Formula & Space group & Case & Method & Remark & Specific surface energy (at mid-range chemical potentials) [J/m2] \\
\hline
ZrSi$_{2}$ (zirconium disilicide) & Cmcm & (131)-oriented surface, outer planes as cut: Zr/Si/Si/Zr at depths of 0.0/0.1/1.9/2.0 Å, axes: 3.7 × 14.8 × 3.7 Å & RPBE//rev-vdW-DF2 & not checked against measurements & 1.97 \\